Calculated properties

mBEEF predicts that RbSrCl3 in P4/mbm has a formation enthalpy of -2.61 eV/atom.
r2SCAN+D3(BJ) predicts that tetragonal NbPd9Ag2 in P4/mmm has a D(E) averaged from about 0.4 eV below to about 0.4 eV above EF of 0.745 states/eV per atom.
r2SCAN meta-GGA gives a (110)-oriented tetragonal Sc2RuSn surface in P4/mmm (6.8 Å thin film) (remark: doubtful) a D(E) averaged from about 0.2 eV below to about 0.2 eV above EF of 0.688 states/eV per atom.
DFT (PBEsol) gives the (110) surface of ScZr3Cu4 in P4/mmm (9.1 Å film) a γ_surf of 1.63 J/m2.
HSE06 hybrid DFT predicts that Al substituting for Mg in Mg4Pd3In in P4/mmm (1 in 16) has a substitutional energy of -0.24 eV.
v2-sregTM predicts that the (110) surface of MgYPdAg in F-43m (16.8 Å film) has a D(E) averaged from about 0.2 eV below to about 0.2 eV above EF of 0.659 states/eV per atom.
vdW-DF-cx predicts that In substituting for Hg (site 3 of 3) in Hg3SSe2 in Cc (1 in 18) (remark: doubtful: it includes the strain energy of another functional's geometry) has a substitutional energy of -0.57 eV.
HSE06 hybrid DFT gives a neutral Al-on-Ga antisite defect (5-fold site) in tetragonal Ba2AuGa3Al4 in P-4m2 (calculated in a cell of 30 atoms) a D(E) averaged from about 0.4 eV below to about 0.4 eV above EF of 0.298 states/eV per atom.
DFT (PBEsol) predicts that a (100)-oriented monoclinic Ga2Al3O8 surface in C2/m (13.5 Å thin film) has a D(E) averaged from about 0.2 eV below to about 0.2 eV above EF of 0.565 states/eV per atom.
r2SCAN+D3(BJ) gives a nanosheet of monoclinic HfSn4SSe9 in Cm (1 layer thick) (remark: doubtful) an ionization potential of 6.17 eV.
vdW-DF-cx predicts that a thin (100)-oriented layer of MoAl (about 8 Å thick, with silicon in place of the outermost aluminum) has a vacuum work function of 4.03 eV.
v2-sregTM predicts that a neutral Hf-on-Pd antisite defect in cubic HfFe4Pd in F-43m (calculated in a cell of 24 atoms) has a D(E) averaged from about 0.4 eV below to about 0.4 eV above EF of 0.857 states/eV per atom, a spin polarization around the Fermi energy of -27.75 %, a M_tot per cell of 31.72 μ_B and a largest local magnetic moment (spin contribution) of 2.169 μ_B.